DFT results

Formula; Space group; Case; Functional; Remark; Formation energy [eV]
ordered Ga₀.₈₇₅Al₀.₁₂₅P; Pm, monoclinic; neutral v_P center (site 3 of 6), 32-site supercell, all Δμ = 0 relative to the elemental phases; PBEsol+D3(BJ); doubtful: it includes the strain energy of another functional's geometry; 3.56
In₂GaAl₃Sb₆; P1, triclinic; neutral v_Sb center (site 3 of 3), 36-site supercell, all Δμ = 0 relative to the elemental phases; DFT-HSE06; doubtful: it includes the strain energy of another functional's geometry; 3.45
Sr₇Pd₂Ag₂; Imm2, orthorhombic; neutral v_Sr center (next to 3 Ag and 2 Pd), 33-site supercell, all Δμ = 0 relative to the elemental phases; optB88-vdW; doubtful: it includes the strain energy of another functional's geometry; 1.33
Ge₇S₂Te₅; Cm, monoclinic; neutral v_Ge center (site 1 of 7), 56-site supercell, all Δμ = 0 relative to the elemental phases; rev-vdW-DF2; doubtful: it includes the strain energy of another functional's geometry; 0.74